Simulation summary

compound & system & theory & remark & harmonic frequency of the defect's highest localized mode with the host clamped [1/cm] & Bader effective charge of that N [e] \\
\hline
substitutional N at the O site in amorphous InGaZnO4 quenched at 270 K/ps & charge -1, as a nitride ion, with N bonded to Ga at 1.88 Å, Ga at 1.89 Å, Zn at 1.98 Å, In at 2.14 Å & r2SCAN & a learned potential made the glass & 736 & -1.61 \\